DFT results

With r2SCAN meta-GGA, we obtain for Ag2CaS4Ti (I-42m) a maximum clamped-film piezoelectric constant e31,f of 0.90 C/m2 and a maximum energy harvesting figure of merit of 7.8 GPa.

With r2SCAN+rVV10 and r2SCAN, we obtain for Se (C2221) a maximum clamped-film piezoelectric constant e31,f of 0.33 C/m2 and a maximum energy harvesting figure of merit of 1.4 GPa.

With r2SCAN meta-GGA, we obtain for α-H2LiN a maximum clamped-film piezoelectric constant e31,f of 0.22 C/m2 and a maximum energy harvesting figure of merit of 0.9 GPa.

With r2SCAN+rVV10 and r2SCAN, we obtain for As2O6S (P21212) a maximum clamped-film piezoelectric constant e31,f of 0.17 C/m2 and a maximum energy harvesting figure of merit of 0.6 GPa.

Calculations on AsFO (Cc) with r2SCAN+rVV10 and r2SCAN yield a maximum clamped-film piezoelectric constant e31,f of 0.28 C/m2 and a maximum energy harvesting figure of merit of 1.7 GPa.

Calculations on Nb2PS10 (P21212) with r2SCAN+rVV10 and r2SCAN yield a maximum clamped-film piezoelectric constant e31,f of 0.03 C/m2 and a maximum energy harvesting figure of merit of 0.01 GPa.

With r2SCAN+U and HSE06, we obtain for F5O7V4 (P1) a maximum clamped-film piezoelectric constant e31,f of 1.49 C/m2 and a maximum energy harvesting figure of merit of 8.2 GPa.

With r2SCAN and HSE06, we obtain for Ba6O18PtRu3Y2 (P3m1) a maximum clamped-film piezoelectric constant e31,f of 0.09 C/m2 and a maximum energy harvesting figure of merit of 0.04 GPa.

With r2SCAN meta-GGA, we obtain for In3O8P2 (I-43d) a maximum clamped-film piezoelectric constant e31,f of 1.49 C/m2 and a maximum energy harvesting figure of merit of 9.8 GPa.

Calculations on AlBiCl4Te (I-4) with r2SCAN+rVV10 and r2SCAN yield a maximum clamped-film piezoelectric constant e31,f of 0.10 C/m2 and a maximum energy harvesting figure of merit of 0.12 GPa.

Calculations on In3MoO7 (P21) with r2SCAN+U and HSE06 yield a maximum clamped-film piezoelectric constant e31,f of 1.76 C/m2 and a maximum energy harvesting figure of merit of 9.2 GPa.

Calculations on Au2BaGeS2Se2 (C2) with r2SCAN+rVV10 and r2SCAN yield a maximum clamped-film piezoelectric constant e31,f of 0.27 C/m2 and a maximum energy harvesting figure of merit of 0.58 GPa.

With r2SCAN+U and HSE06, we obtain for AlCrF6In (C2) a maximum clamped-film piezoelectric constant e31,f of 0.31 C/m2 and a maximum energy harvesting figure of merit of 1.4 GPa.

Calculations on CsSi(P2O7)F (P21) with r2SCAN meta-GGA yield a maximum clamped-film piezoelectric constant e31,f of 0.22 C/m2 and a maximum energy harvesting figure of merit of 0.99 GPa.

Calculations on BF4Li (P3121) with r2SCAN meta-GGA yield a maximum clamped-film piezoelectric constant e31,f of 0.16 C/m2 and a maximum energy harvesting figure of merit of 0.76 GPa.